First-principles data

polar orthorhombic (Pca21) Hf0.5Zr0.5O2 with Be on 3.12% of the cation sites and compensating vacancies on 1.56% of the O sites, (111) film at +2% biaxial strain, one quasi-random Zr16Hf15BeO63 cell, single domain, axis 1 the long one and 3 along the polarization as counted from fluorite
functional: r2SCAN+rVV10
remark: not checked against measurements
effective thin-film piezoelectric coefficient d$_{33}$,f (substrate-clamped, along the surface normal): 2.25 pm/V